{"formula": "GB diffusion of Li in the Σ5 (310)[001] symmetric tilt GB of fcc Rh", "xc": "RPBE", "remark": "the same calculation in r2SCAN missed its lab check", "substitutional Li energy relative to the most stable Li site there [eV]": 0.00, "energy of the Li–vacancy pair on the Rh lattice sites above the Li ground-state configuration there [eV]": 1.14, "ΔE_int for Li (interstitial or interstitialcy, relative to the most stable Li state there) [eV]": 0.41}